low-density amorphous InGaZnO4 (5.24 g/cm³), In atom (bonded to 4 O; to 5 O without the defect; 2.19 Å from the defect) at an O vacancy (charge 0; the missing O was bonded to 2 In and 2 Zn; nearest metals In at 1.8 Å, In at 2.2 Å, Zn at 2.5 Å and Zn at 2.6 Å) | LAK on r2SCAN geometries (remark: such values missed their lab check, which had only other elements; a learned potential made the glass) | ¹¹⁵In C_Q: -149 MHz